Simulation summary

| compound | symmetry | case | functional | energy in LDA above the mixture of its competing phases [meV per atom] |
|---|---|---|---|---|
| hexagonal ordered ThTe0.5S0.5 | P63/mmc | compare: mixture | LDA against the same mixture relaxed again | 41 |
| cubic Fe2TaSi | Fm-3m | compare: mixture | LDA against the same mixture relaxed again | 9 |
| tetragonal Ti2B | I4/mcm | compare: mixture | LDA against the same mixture relaxed again | 161 |
| tetragonal Sc2Ir5AlB2 | P4/mbm | compare: mixture | LDA against the same mixture relaxed again | -84 |